First-principles data

r2SCAN gives tetragonal IrRhZnAl in P4$_{2}$/mmc, tetragonal (remark: doubtful) a density of electronic states g(E) within roughly 0.4 eV on either side of the Fermi level of 0.295 states/eV per atom. LDA predicts that MgScRhPt in P-42m has a density of electronic states g(E) within roughly 0.4 eV on either side of the Fermi level of 0.369 states/eV per atom.